{"formula": "In3SbSe2", "sg": "I4/mmm, tetragonal", "case": "neutral antimony vacancy (V_Sb), relative to the pure elements, supercell of 30 atoms", "xc": "MS-PBEl", "remark": "doubtful: it includes the strain energy of another functional's geometry", "defect formation enthalpy ΔHf [eV]": 0.90}
{"formula": "AgSbS2", "sg": "Pnma, orthorhombic", "case": "(100) surface plane, thickness t = 12.3 Å", "xc": "PBEsol", "CBM depth below vacuum [eV]": 4.92}
{"formula": "Ta3Se4", "sg": "P6_3/m, hexagonal", "case": "(0001) surface plane, thickness t = 8.5 Å", "xc": "r2SCAN", "mean nearest-neighbour (NN) spacing [angstrom]": 2.552, "film thickness t from the outermost nuclear positions [angstrom]": 7.406, "shortest interatomic distance [angstrom]": 2.430}
{"formula": "Pd6CuIn", "sg": "P4/mmm, tetragonal", "case": "platinum incorporated on the palladium sublattice (Pt_Pd) (next to 2 Cu, 2 In and 8 Pd), sublattice concentration 1/24", "xc": "r2SCAN", "ΔE_sub [eV]": -0.02}